Calculated properties

low-density amorphous InGaZnO₄ (4.75 g/cm³), O atom (bonded to 2 In, 1 Ga and 1 Zn; 3.10 Å from the defect) at an O vacancy holding one H (charge -1; as H on metal; the missing O was bonded to 1 In, 1 Ga and 2 Zn; nearest metals Zn at 1.7 Å, Ga at 2.0 Å, Zn at 2.3 Å, In at 2.5 Å and Zn at 3.2 Å) by HSE06 on r2SCAN geometries (remark: such values missed their lab check; a learned potential made the glass; it may ionize in a larger cell; metals trap two of the electrons, and in HSE06 such forms are almost never as stable as charge +1) => quadrupole coupling C_Q of ¹⁷O -2.76 MHz
amorphous In-Ga-Zn-O (In:Ga:Zn = 1:1:2), O atom (bonded to 1 Ga and 2 Zn; 3.08 Å from the defect) at an O vacancy holding one H (charge +1; as H on metal; the missing O was bonded to 1 In, 1 Ga and 2 Zn; nearest metals In at 2.0 Å, Zn at 2.3 Å, Zn at 2.4 Å, Ga at 2.7 Å and Zn at 3.5 Å) by DFT (r2SCAN) (remark: such values missed their lab check; a learned potential made the glass; includes a lasting rearrangement of the glass) => quadrupole coupling C_Q of ¹⁷O 5.07 MHz, field-gradient asymmetry η 0.51